| Formula | Symmetry | Method | Bulk modulus B0 [GPa] |
|---|---|---|---|
| monoclinic YSb3Se6 | P2_1/m | r²SCAN+rVV10 | 32 |
| orthorhombic Pr2Rh2Cu | Cmce | DFT-r2SCAN | 103 |
| Ba4In2Te2S5 | P4/mbm | r²SCAN+rVV10 | 39 |
| orthorhombic La2Ni2Zn | Immm | r²SCAN+rVV10 | 78 |
| Sc2Hf3Ge4 | P21/c | DFT-r2SCAN | 117 |
| MnCo | Pm-3m | r²SCAN+rVV10 | 214 |
| tetragonal Ag2CdSiS4 | I-42m | DFT-r2SCAN | 64 |
| monoclinic LiLa3MnO7 | P2_1/m | DFT-r2SCAN | 128 |